Calculations on the reaction Ru(acac)2(CO)2* → Ru(CH3C(O)CHC(CH2)O)(acac)(CO)2* + H* on Al/Ru-terminated RuAl(110) (acac: acetylacetonate) with harmonic transition-state theory on optB88-vdW//rev-vdW-DF2 (remark: the same calculation in rev-vdW-DF2 missed its lab check on barriers) yield a log₁₀ of the forward rate constant k_f (s⁻¹) at 200 °C of 12.7, a log₁₀ of the forward rate constant k_f (s⁻¹) at 300 °C of 12.8, a log₁₀ of the forward rate constant k_f (s⁻¹) at 400 °C of 12.9, a log10 of the reverse rate constant in s⁻¹ at 300 °C, per site at unit coverages of 3.7 and a log10 of the reaction probability per incident gas molecule at 300 °C of 0.0. With r²SCAN on HSE06 geometries, we obtain for the Mnᵢ–Au_Si pair in diamond cubic silicon (space group #227) (charge 0, spin 2, about Cs symmetry, nucleus: Si with 4 Si at 2.32 to 2.43 Å and 1 Mn at 2.50 Å, 2.5 Å from the atom with the most spin) (remark: sensitive to the k-mesh; the isotropic part lacks core polarization) an isotropic HFCC of ²⁹Si of 2.90 MHz and an anisotropic part b of the silicon-29 hyperfine interaction (where A∥ = a + 2b) of 1.52 MHz. With r²SCAN ΔSCF on r²SCAN+rVV10 geometries, we obtain for an O atom (in a molecule with no bond to the surface; bonded to C and Si; one of 4 alike) of intact adsorbed Si(OEt)4 on β-Si₃N₄(0001) (6.0 NH₂/nm², 6.0 NH/nm²) (surface coverage 0.67 nm⁻²) (remark: its lab check passed, but had no case like this) an O 1s BE (vs. E_vac of the adsorbate-free surface, one-point calibration to experiment) of 537.05 eV. Calculations on S in-diffusion at Si-terminated PtSi(011) (b < a < c, 1.3 S/nm², surface to ≤ 2.37 Å subsurface, most stable sites) with BEEF-vdW on rescaled rev-vdW-DF2 geometries (remark: not checked against measurements; the saddle leads to a state with a displaced host atom) yield an energy barrier for the entire pathway, neglecting zero-point vibrational energy of 3.99 eV. Calculations on interstitial Si in 3C-SiC (space group F-43m) (3C polytype, charge +3, spin 1/2, about C3v symmetry, nucleus: Si with 4 C at 1.81 to 2.01 Å and 1 Si at 2.40 Å, 2.4 Å from the atom with the most spin, mean of 3 alike) with r²SCAN on HSE06 geometries (remark: the cell is far too small for this state) yield a Voronoi spin population of the atom of 0.028 electrons. Calculations on an O atom (bonded to 3 In at 2.04 to 2.17 Å) (the lower in coupling of 2 such) in amorphous form of In₂O₃ (undefected host, quenched structure no. 7) with LAK on r²SCAN geometries (remark: such values missed their lab check; a learned potential made the glass) yield a ¹⁷O quadrupolar coupling constant C_Q of 4.40 MHz. Calculations on S_C in cubic diamond (carbon) (charge -1, spin 1/2, about C2v symmetry, nucleus: C with 3 C at 1.44 to 1.54 Å and 1 S at 1.71 Å, 1.71 Å from the atom with the most spin, mean of 2 alike) with HSE06 (remark: probably depends on the cell's size) yield an isotropic ¹³C hyperfine coupling constant of 6.71 MHz, a dipolar ¹³C hyperfine coupling constant T (A∥ = a_iso + 2T) of 1.55 MHz, a Voronoi spin population of the atom of 0.021 electrons, an integrated s spin density inside the atomic PAW sphere of 0.001 electrons and a site-projected net spin of p character (PAW sphere) of 0.006 electrons. With TASK, we obtain for interstitial O near the interface of amorphous HfO2 on amorphous SiO2 (4.0 Å into the amorphous SiO2 from interface 1, bonded to 2 O at charge +2, bonded to 3 Hf at charge -2) (remark: one site in one model; the defect moves or rebonds away from this site; its depth differs with its charge; the same calculation in HSE06 missed its lab check) a +1/0 CTL referenced to the VBM of amorphous HfO₂ of 0.51 eV. With r2SCAN, we obtain for O on P's site next to interstitial H in zinc-blende GaP (space group F-43m) (charge +2, Cs symmetry, local vibrational mode: the highest of 4, mainly a stretch of O-H) a change in harmonic wavenumber upon deuteration at the defect's H site of -974.2 cm⁻¹, a ν(H)/ν(D) (harmonic, H → D at the defect) of 1.374 and a change in harmonic vibrational frequency upon ¹⁸O labeling of the ¹⁶O atom of the defect of -11.7 cm⁻¹. Calculations on HfO₂ (polar orthorhombic Pca2₁) doped with Nd on 6.25% of the cation sublattice and charge-balanced by vacancies on 1.56% of O sites (ε_biax = 0%, (001) film, one Hf₃₀Nd₂O₆₃ SQS, monodomain, axes: 1 long, 3 along P (P = 0 in fluorite)) with r2SCAN (remark: not checked against measurements) yield an e33 piezoelectric coefficient of -1.36 C/m2, an e31 piezoelectric coefficient of -1.81 C/m2, an e32 piezoelectric coefficient of -1.50 C/m2, an e15 piezoelectric coefficient of -0.33 C/m2 and an e24 piezoelectric coefficient of 0.57 C/m2. Calculations on a supported Mo_5 cluster on bare α-MoO₃(010) (best structure from the search, no reaction with the substrate) with rev-vdW-DF2 (remark: the same calculation in r2SCAN+rVV10 missed its lab check; an atom lies within the surface; includes a change of depth between the clusters; a larger cell may hold a lower, longer shape) yield a dissociation energy into adsorbed 3-atom and 2-atom clusters of -0.65 eV. With HSE06, we obtain for a Ga vacancy with added H near the interface of amorphous SiO2 on β-Ga2O3(-201) (2.5 Å into β-Ga₂O₃ from interface 1) (remark: one site in one model; this method missed its lab check) a 17O isotropic hyperfine interaction at the main spin-bearing atom, charge state +1 of -50.5 MHz.